1. monoclinic Ca2CrO6Ru in P21/c: PBEsol with ACBN0's U's average ACBN0 Hubbard U on the p orbitals of the most electronegative anion 7.4 eV
2. Tl3VSe4 in I-43m: PBEsol with ACBN0's U's average ACBN0 Hubbard U on the p orbitals of the most electronegative anion 3.4 eV